Simulation summary

* 0°-aligned SnS2-on-GaS heterobilayer in the AbbA CaB registry, stacking sequence read from the bottom up, capital letters denote anions, lattice-matched by strain: rev-vdW-DF2 with spin-orbit coupling (remark: not checked against measurements) VB maximum position w.r.t. the vacuum above the slab (at 0.25 of the Γ→K segment) -6.298 eV, layer 1 contribution to the VBM (layers counted from the bottom) 90 %, layer 2 contribution to the VBM (layers counted from the bottom) 10 %, M-valley conduction band edge Ec relative to the vacuum level on the upper side -5.434 eV, wavefunction weight on layer 1 from the bottom at the conduction band edge Ec 2 %, wavefunction weight on layer 2 from the bottom at the conduction band edge Ec 98 %
* strained Si0.25Ge0.75(001)-(2×1):H, lattice-matched in plane to Si (−3.0%), with the reaction site excluded from the H coverage, reaction Si2H6(g) → SiH3* + SiH3* (dissociative adsorption) at the two atoms of one dimer (bare Si and bare Si), A = 2.36 nm² per surface cell: HSE06-D3(BJ)//r²SCAN+rVV10 with a ωB97M-V cluster correction (remark: not checked against measurements; one random arrangement of the alloy) ΔE_ads before reaction (negative if bound) -0.61 eV, reaction energy relative to the separated reactants -2.74 eV
* a free-standing (100) film of 6 cation layers cut from monoclinic (P21/c) Hf0.5Zr0.5O2, Hf and Zr in alternate planes, with 1 × (O replaced by NH) on each face per 27 Å² cell: LDA on r²SCAN+rVV10 geometries (remark: not checked against measurements) surface energy σ (mean of both faces, relative to the crystal and free NH3 and H2O at 0 K) 2.48 J/m², E_rel w.r.t. bulk monoclinic P21/c, NH3(g) and H2O(g) at 0 K 707.0 meV per cation, substitution energy relative to the clean slab, per O replaced by NH, with NH3 as reactant and H2O as by-product (negative if exothermic) 0.958 eV
* amorphous InGaZnO4 generated with a cooling rate of 270 K/ps, Zn atom (neighbours O at 1.93, 2.01 and 2.02 Å; H at 1.65 Å; nearest metal Zn at 2.98 Å; 1.65 Å from the defect) at an O vacancy holding one H (charge +1; as H on metal; the missing O was bonded to 1 In and 2 Zn; nearest metals Zn at 1.8 Å, In at 2.2 Å, Zn at 2.3 Å, In at 2.8 Å and Ga at 3.1 Å): r²SCAN (remark: not checked against measurements; a learned potential made the glass; includes a lasting rearrangement of the glass; without the cell's charged background, about 0.2 eV higher per unit of positive charge; with the core hole its sign may differ) initial-state chemical shift of the Zn 1s binding energy from its mean in the defect-free film 0.64 eV, ΔEB(Zn 1s, initial state) with respect to the same site in the defect-free cell 0.31 eV